{"compound": "Si(110), with one H on each top Si atom", "system": "etch step (*Si)(*SiH)2SiF + HF(g) + HF(g) → (*Si)(*SiH)SiF2 + *SiH2 + HF(g) (HF breaking the Si-Si chain bond, with a second HF as the proton's relay), 1.25 nm² cell", "method": "HSE06-D3(BJ)//r²SCAN+rVV10", "remark": "not checked against measurements", "ΔE_ads of the co-adsorbed reactant pair (negative if favorable) [eV]": -0.66, "overall reaction energy (isolated reactants to isolated products) [eV]": -0.24, "energy of reaction from infinitely separated reactants to surface-bound products prior to desorption [eV]": -0.49, "E_des of the gaseous product [eV]": 0.25}